Simulation summary

Q: What does r2SCAN+rVV10 give for Cl3OPr2 in C2/m, monoclinic?
A: The electron band mass is 3.30 m_0.

Q: What does r²SCAN give for BiCd2O6P in Cmc2_1, orthorhombic?
A: The electron band mass is 1.00 m_0.

Task: estimate the r²SCAN result for CaMg14ZnO16 in Pmmm.
Answer: electron band mass 0.37 m_0

Task: estimate the r2SCAN+rVV10 result for C18H20N4 in P-1, triclinic.
Answer: electron band mass 2.70 m_0

Task: estimate the r2SCAN+rVV10 result for Ag2K2S4Ti in P4_2/mcm, tetragonal.
Answer: electron band mass 1.30 m_0

Q: What does r²SCAN give for F6NaPdTl in P4_2nm, tetragonal?
A: The electron band mass is 0.80 m_0.

Task: estimate the r2SCAN+rVV10 result for As5BrCa8 in I-4, tetragonal.
Answer: electron band mass 1.30 m_0

Q: What does r²SCAN give for Al2B28Sr in P1, triclinic?
A: The electron band mass is 1.00 m_0.

Task: estimate the r2SCAN+U result for Ba3MoO9Zr2 in C2/m, monoclinic.
Answer: electron band mass 0.78 m_0

Q: What does r2SCAN+rVV10 give for CdCl6Na2Pd in P1, triclinic?
A: The electron band mass is 4.50 m_0.

Q: What does r2SCAN+rVV10 give for C14H14N4O4Zn in Cc, monoclinic?
A: The electron band mass is 2.30 m_0.

Q: What does r2SCAN+U give for CuF6NiTl2 in P4/mmm, tetragonal?
A: The electron band mass is 4.50 m_0.

Task: estimate the r²SCAN result for BeHg3S4 in I-42m, tetragonal.
Answer: electron band mass 0.12 m_0

Q: What does r2SCAN+U give for Mn3O12P3Pb in Imma, orthorhombic?
A: The electron band mass is 1.30 m_0.

Task: estimate the r²SCAN result for K8Tl10Zn in P4/nnc, tetragonal.
Answer: electron band mass 0.61 m_0

Task: estimate the r2SCAN+U result for Ba3U4O12 in C2/m.
Answer: electron band mass 4.90 m_0